- AlGaNP (space group P3m1, trigonal): WC (remark: doubtful: it includes the strain energy of another functional's geometry) ΔH_mix relative to Al2NP (P3m1) and Ga2NP (P3m1) 39.17 meV per atom